DFT results

According to ωB97X-D3(BJ), gaseous HfCp2H2 (name: bis(cyclopentadienyl)dihydridohafnium) has a θ(H–Hf–H) of 104 degrees.